DFT results

We ran RPBE ΔSCF on r²SCAN+rVV10 geometries on a surface Co atom (bonded to 7 Si, and to Si of the adsorbate; 0.4 Å below the adsorbate-free surface's top heavy atom) beside reacted SiH3(NiPr2) (split into C6H16NSi (on Co and Si) and H (on Co and Si)) on pristine CoSi$_{2}$(111) terminated by a complete Si–Co–Si triple layer (coverage 0.91 per nm²) (remark: its lab check passed, but had no case like this; its calibration, in a metal, may not carry over; other products may be lower) and found that its core-level Co 2p3/2 binding energy (from the Fermi level, calibrated to one measured line) is 778.71 eV. When a surface Co atom (bonded to H and 9 Co; level with the adsorbate-free surface's top heavy atom; one of 3 alike) beside adsorbed atomic H on adsorbate-free Co(0001) (coverage 1.19 per nm²) is calculated with r²SCAN ΔSCF on r²SCAN+rVV10 geometries (remark: its calibration, in a metal, may not carry over; about the mean of a spin-split line), the core-level Co 2p3/2 binding energy (from the Fermi level, calibrated to one measured line) is 778.34 eV.